First-principles data

* Rb3Ag3P2 in No. 166: r2SCAN meta-GGA net spin moment 0.0 μB per atom
* LiCoAl2 in No. 123: DFT (PBE) net spin moment 0.0 μB per atom